Simulation summary

compound	system	method	length of the new H-N bond in the product [Å]
TiN(100) (clean surface)	reaction hexyne → C6H9* + H* (by C-H scission, with the H going to the surface's N; hexyne = 3-hexyne), slab cell with a surface area of 1.16 nm²	r2SCAN+rVV10	1.03